Calculated properties

When a neutral Ir-on-In antisite in IrZnIn2 (P63/mmc) (32-atom cell, from the pure elements) is calculated with BEEF-vdW (remark: doubtful: it includes the strain energy of another functional's geometry), the formation energy E_f is -0.12 eV. We ran TM on V_{Si}⁰ (site 1 of 5) in ordered Si0.5Ge0.5 (Pmm2) (64-atom simulation cell, Ge-rich chemical potentials) (remark: doubtful: it includes the strain energy of another functional's geometry) and found that its formation energy E_f is 3.05 eV. We ran r2SCAN+rVV10 on S_{Al}⁰ in aluminum tin sulfide AlSnS2 (R-3m) (28-atom host supercell, chemical potentials taken from the elemental phases) (remark: doubtful: it includes the strain energy of another functional's geometry) and found that its formation energy E_f is 4.56 eV. We ran HSE06+D3(BJ) on S_{Se}⁰ in Hf3 S4 Se2 (P31m) (27-atom host supercell, chemical potentials taken from the elemental phases) (remark: doubtful: it includes the strain energy of another functional's geometry) and found that its formation energy E_f is -0.48 eV.